Simulation summary

formula, symmetry, system, functional, calculated Eg (direct) [eV]
Al4PAs2Sb (100) surface, I-42m, t_film = 5.7 Å, HSE, 1.015